We ran DFT (r2SCAN) on double hexagonal close-packed Ce in P63/mmc, no. 194 and found that its net magnetic moment is 0.00 μB/atom.

When RaMgS2 in Pmmn, no. 59 is calculated with r2SCAN+rVV10, the mean Bader charge (Ra) is 1.52 e, the mean Bader charge (Mg) is 1.68 e and the mean Bader charge (S) is -1.60 e.